Calculated properties

* Y₂CoSb₂ (space group No. 194): DFT (PBE) heat of formation -0.82 eV atom⁻¹
* Y₃ScGa₂N₆ (space group No. 47): PET-MAD-S 1.6 (machine-learned potential) (remark: without LO-TO splitting) highest phonon wavenumber at q = 0 (without LO–TO splitting) 643 cm-1
* CoFe2O4 (space group Fd-3m), at 5 GPa: DFT (PBEsol) average volume per atom 9.1 Å3/atom
* rutile GeO₂, under biaxial strain of +2.25% in the (001) plane, other dimensions fixed: GW (G0W0@PBEsol) calculated band gap 2.56 eV; vs experiment: unstrained GeO2 (rutile, P42/mnm): band gap = 4.6 eV